{"formula": "SrHgSe₂", "sg": "No. 62", "xc": "r²SCAN+rVV10", "theoretical density [g/cm³]": 6.50, "formation energy with respect to competing phases [meV/atom]": 45, "cohesive energy [eV per atom]": 3.30}
{"formula": "Rb₃BP₂", "sg": "No. 15", "xc": "r²SCAN+rVV10", "theoretical density [g/cm³]": 2.87, "formation energy with respect to competing phases [meV/atom]": -120, "cohesive energy [eV per atom]": 3.19}
{"formula": "CsIn2CrCl6", "sg": "Cm", "xc": "r²SCAN+U", "cell volume per atom [Å^3/atom]": 30.2}
{"formula": "SrZnSbF", "sg": "No. 129", "xc": "DFT-r2SCAN", "cell volume per atom [Å^3/atom]": 21.8}
{"formula": "zinc iodide", "sg": "No. 186", "xc": "r²SCAN+D4", "theoretical density [g/cm³]": 4.88, "formation energy with respect to competing phases [meV/atom]": 156, "expt.": "ZnI2 (hexagonal): density = 4.7364 g/cm³ (298 K)"}
{"formula": "bismuth oxytelluride", "sg": "No. 164", "xc": "DFT-HSE06", "calculated band gap [eV]": 1.18}
{"formula": "SrPdPb", "sg": "No. 189", "xc": "DFT-r2SCAN", "cell volume per atom [Å^3/atom]": 25.8}
{"formula": "pyrite-type nickel disulfide", "sg": "No. 205", "xc": "DFT-r2SCAN", "formation energy [eV per atom]": -0.43, "expt.": "formation enthalpy = -140 kJ/mol (298 K)"}
{"formula": "LaIrH6", "sg": "R-3m", "xc": "DFT-HSE06", "calculated band gap [eV]": 3.55}
{"formula": "Ti₅As₃", "sg": "No. 193", "xc": "DFT-PBE", "cell volume per atom [Å^3/atom]": 16.0}
{"formula": "Ca₃Ni₇B₂", "sg": "No. 166", "xc": "DFT-PBE", "elastic shear modulus [GPa]": 54.7, "elastic modulus [GPa]": 140}
{"formula": "Au2ReBr6", "sg": "I4/m", "xc": "r²SCAN+rVV10", "total magnetic moment per atom [μB/atom]": 0.00}